compound  symmetry  system  method  remark  result
monoclinic HfO<sub>2</sub>  #14  (Sn<sub>Hf</sub> + Sn<sub>Hf</sub>) complex, charge +1, spin 1/2, about C1 symmetry, nucleus: Sn with 6 O at 2.03 to 2.20 Å, part of the defect, 3.88 Å from the atom with the most spin  PBEsol on HSE06 geometries  -  net spin on the atom (in its Voronoi cell) -0.001 electrons
monoclinic ZrO2  P21/c  F on O's site next to Sc on Zr's site, charge +1, spin 1/2, on the O site with 3 Zr at a mean 2.09 Å, about C1 symmetry, nucleus: Sc with 6 O at 2.08 to 2.22 Å and 1 F at 2.19 Å, part of the defect, 2.16 Å from the atom with the most spin  PBEsol on HSE06 geometries  -  net spin on the atom (in its Voronoi cell) -0.005 electrons
4H-SiC  -  vanadium-for-Si substitution neighboring a P-for-C substitution, 4H polytype, charge 0, spin 1, on the quasi-cubic site of C and the quasi-cubic site of Si, about C3v symmetry, nucleus: Si with 4 C at 1.84 to 1.93 Å, 2.69 Å from the atom with the most spin, mean of 3 alike  HSE  -  net spin on the atom (in its Voronoi cell) 0.018 electrons; net s spin on the atom (in its PAW sphere) 0.003 electrons; net d spin on the atom (in its PAW sphere) 0.007 electrons
Si  -  (C<sub>Si</sub> + Bi<sub>Si</sub>) complex, charge 0, spin 1/2, about C3v symmetry, nucleus: Si with 4 Si at 2.33 to 2.36 Å, 6.46 Å from the atom with the most spin, mean of 3 alike  r2SCAN on HSE06 geometries  -  net spin on the atom (in its Voronoi cell) 0.013 electrons
Hf1 O4 Zr1  #7  (W<sub>Hf</sub> + Mg<sub>Hf</sub>) complex, polar orthorhombic phase, Hf and Zr in alternate (001) planes, charge -2, spin 1, about C1 symmetry, nucleus: W with 7 O at 2.02 to 2.29 Å, part of the defect and with the most spin  DD-PBE0 on HSE06 geometries  -  net spin on the atom (in its Voronoi cell) 1.501 electrons
hexagonal La2O3  P-3m1  Si on La's site next to Zr on La's site, charge +1, spin 1/2, about Cs symmetry, nucleus: Si with 4 O at 1.64 to 1.70 Å, 1 Zr at 3.09 Å and 2 La at 3.23 Å, part of the defect, 3.09 Å from the atom with the most spin  PBEsol on HSE06 geometries  this charge is never the stable one  net spin on the atom (in its Voronoi cell) 0.008 electrons
wurtzite AlN  P63mc  C on N's site next to Ti on Al's site, charge +1, spin 1/2, about C3v symmetry, nucleus: Ti with 3 N at 1.92 Å and 1 C at 1.97 Å, part of the defect, 1.97 Å from the atom with the most spin  r2SCAN on HSE06 geometries  -  net spin on the atom (in its Voronoi cell) 0.203 electrons
cubic diamond (C)  -  (C<sub>i</sub> + Si<sub>C</sub>) complex, charge +1, spin 1/2, about Cs symmetry, nucleus: Si with 4 C at 1.74 to 1.78 Å, part of the defect, 2.33 Å from the atom with the most spin  HSE  -  net spin on the atom (in its Voronoi cell) 0.030 electrons; net p spin on the atom (in its PAW sphere) -0.006 electrons; net d spin on the atom (in its PAW sphere) 0.024 electrons
zinc-blende SiGe  #216  Pd<sub>Si</sub> defect, an ordered alloy, charge -1, spin 1/2, about C1 symmetry, nucleus: Pd with 4 Ge at 2.39 to 2.42 Å, part of the defect and with the most spin  PBEsol on HSE06 geometries  not the lowest state that a search found; the ground state is unsure; sensitive to the k-mesh  net spin on the atom (in its Voronoi cell) 0.111 electrons